Simulation summary

Mg8In6AlCd (I4/mmm, no. 139)
functional: PBEsol
volume: 22 Å³ per atom